| Crystal | Theory | Result |
|---|---|---|
| Al0.625Ga0.375As0.875P0.125/GeSn (Sn fraction 0.0625) heterojunction, (110) orientation, at the in-plane lattice constant of Ge | HSE06 + spin-orbit coupling | valence band offset (Al0.625Ga0.375As0.875P0.125 relative to Ge0.9375Sn0.0625) -1.21 eV; calculated energy gap of Al0.625Ga0.375As0.875P0.125 1.97 eV; calculated energy gap of Ge0.9375Sn0.0625 0.482 eV |
| CaSnO3/LaAl0.5Sc0.5O3 heterojunction, (001) orientation, at the in-plane lattice constant of BaTiO3 | a dielectric-dependent hybrid + spin-orbit coupling | valence band offset (CaSnO3 relative to LaAl0.5Sc0.5O3) -0.789 eV; calculated energy gap of CaSnO3 4.80 eV; calculated energy gap of LaAl0.5Sc0.5O3 6.23 eV |
| Sr0.5Pb0.5TiO3/LaAl0.5Sc0.5O3 heterojunction, (001) orientation, at the in-plane lattice constant of BaTiO3 | a dielectric-dependent hybrid + spin-orbit coupling | valence band offset (Sr0.5Pb0.5TiO3 relative to LaAl0.5Sc0.5O3) 1.01 eV; calculated energy gap of Sr0.5Pb0.5TiO3 2.62 eV; calculated energy gap of LaAl0.5Sc0.5O3 6.23 eV |
| Zn0.0625Mg0.9375S0.625Se0.125Te0.25/InP heterojunction, (110) orientation, at the in-plane lattice constant of InP | HSE06 + spin-orbit coupling | valence band offset (Zn0.0625Mg0.9375S0.625Se0.125Te0.25 relative to InP) -0.766 eV; calculated energy gap of Zn0.0625Mg0.9375S0.625Se0.125Te0.25 2.97 eV; calculated energy gap of InP 1.38 eV |